Simulation summary

r²SCAN molecular dynamics run on rearranged form of amorphous HfO2 with F, then modified (added HF: 1.7 per nm²), recoil ejection of HfF from the surface, kick along the outward normal to the group HfF as a whole, which has 4 Hf-F and 1 Hf-O bonds to the surface and whose Hf lies 1.84 Å below the highest atom, 1.19 nm² cell at 0 K, one trajectory after a recoil of 12.23 eV, the departing fragment being the kicked atoms with any ligands that hung on them, less any that have broken away (remark: may be off, as the trajectory didn't conserve energy well; a learned potential made the glass) finished: μ of the departing fragment within its integration spheres at 16.3 fs = 0.00 μB, μ of the departing fragment within its integration spheres at 32.8 fs = 0.00 μB, μ of the departing fragment within its integration spheres at 56.8 fs = 0.00 μB, μ of the departing fragment within its integration spheres at 92.8 fs = 0.00 μB, μ of the departing fragment within its integration spheres at 127.3 fs = 0.00 μB, μ of the departing fragment within its integration spheres at 157.3 fs = 0.00 μB